Computed values

At the r2SCAN meta-GGA level, tetragonal ordered Ge2.5Si0.5N4 [No. 82] (+6.75% shear strain between [100] and [001]) shows an energy relative to the unstrained cell of 26.72 meV/atom and a shear stress of 11.55 GPa.
According to GW (G0W0 from PBE), tetragonal MgLaYO4 [No. 107] (at 6 GPa) has a calculated smallest direct gap of 4.375 eV.